DFT results

Formula & Functional & Remark & Shortest interatomic distance to Ta at the equilibrium adsorption site (lowest in energy) [angstrom] & Adatom height at the lowest-energy site, relative to the outermost atom of the clean surface [angstrom] & Bader charge in the ground-state adsorption site [e] & Absolute value of the Hirshfeld-projected spin moment on the adatom, most stable site [μB] \\
\hline
isolated Mo adatom on Cu(100) whose top layer contains Ta at a fraction of 1/4 & r2SCAN+rVV10 & a lower site may have been missed; the adatom is metastable, as it's lower once it enters or rearranges the surface; the adatom is partly embedded, or the surface buckles under it; the added element's arrangement is assumed & 2.27 & 1.24 & 0.12 & 0.00 \\